DFT results

| Crystal | Space group | System | Functional | Volume [Å3/atom] |
|---|---|---|---|---|
| AgCu2Al | Pm | [010] axis strained uniaxially by +1.2% | r2SCAN meta-GGA | 13.8 |
| IrB | Cmcm | under biaxial strain of -1.5% in the (010) plane | MACE-MPA-0 (machine-learned potential) | 11.2 |